DFT results

Crystal & Symmetry & Functional & Calculated VBM–CBM gap [eV] \\
\hline
CmPS$_{3}$ & Pnma & r2SCAN+rVV10 & 1.43 \\